Computed values

| Crystal | Symmetry | System | Method | Seebeck coefficient at 900 K (doping 1e+18 per cm³) [μV/K] | Seebeck coefficient at 900 K (doping 1e+19 per cm³) [μV/K] | Seebeck coefficient at 900 K (doping 1e+20 per cm³) [μV/K] | Seebeck coefficient at 900 K (doping 1e+21 per cm³) [μV/K] |
|---|---|---|---|---|---|---|---|
| orthorhombic Hg(NH2)Cl | Pmma, No. 51 | holes | HSE06 with spin–orbit coupling | 746 | 547 | 350 | 166 |
| monoclinic Bi6HfO8(PO4)2 | C2, No. 5 | holes | r2SCAN with spin–orbit coupling | 810 | 612 | 414 | 216 |